gaseous Al(SiH3)Cl (name: chloro(silyl)aluminium) was studied in ωB97M-V//ωB97X-D3(BJ), where its contribution of aluminum 3p atomic orbitals to the molecular orbital that loses an electron on vertical ionization equals 33 %, its contribution of aluminum 3s atomic orbitals to the molecular orbital that loses an electron on vertical ionization equals 27 %, its contribution of silicon 3p atomic orbitals to the molecular orbital that loses an electron on vertical ionization equals 15 %, its contribution of chlorine 3p atomic orbitals to the molecular orbital that loses an electron on vertical ionization equals 8 %, its contribution of hydrogen 1s atomic orbitals to the molecular orbital that loses an electron on vertical ionization equals 5 % and its vacated-MO fraction outside the free atoms' occupied AO shells (vertical ionization) equals 8 %.

the loss of H⁺ and H2O from the neutral complex [ReO2(O2)(OH)(H2O)] to form [ReO3(O2)]⁻ in water (ligand, in any protonation state: peroxide) was studied in ωB97M-V/SMD//B3LYP-D4 with 12 explicit outer waters plus a DLPNO-CCSD(T) correction found without them (remark: the same calculation in ωB97M-V/SMD missed its lab check; the method's mean absolute error on like measurements is 1.9 log units; a species may have a lower form; a species often fell apart among outer waters), where its pKa value at 25 °C equals -3.4.

Within HSE06 on r2SCAN+rVV10 geometries, (Ca, Si)-codoped w-AlN with Ca on 8.33% and Si on 8.33% of cation sites ((0001) film, -3% biaxial strain, one Al40Ca4Si4N48 SQS) (remark: this method missed its lab check) is found to have a computed band-gap energy (counting any defect levels) of 4.59 eV.

HfI4 adsorbed on OH- and NH-terminated β-Si3N4(0001) (6.0 OH/nm², 6.0 NH/nm²) (at a gas pressure of 10 Pa, in a 1.50 nm² simulation cell) was studied in transition-state theory on r2SCAN+rVV10 (remark: not checked against measurements; includes a surface proton's move; the slab has a lower form), where its log10 θeq of the intact molecule at 250 °C, neglecting reactions equals -0.5.